According to r²SCAN+rVV10, the reaction P=O + H2O → P(OH)-OH of one molecule with one P=O bond in amorphous phosphosilicate with a 1:8 phosphorus-to-silicon atom ratio (represented by Si32P4O74) (at one 1.45 Å bond picked for a low transition state and for a low product, with the attacked P bonded to 4 O, and the double bond's O to 1 P, at the transition state) (remark: the glass is a bond-switching model) has a net atomic charge on the attacked P (Bader) of 3.72 e, a QTAIM charge of the double-bond oxygen atom of -1.40 e, a net atomic charge of the molecule's O from Bader analysis of -1.32 e and a net atomic charge of the transferred H from Bader analysis of 0.64 e.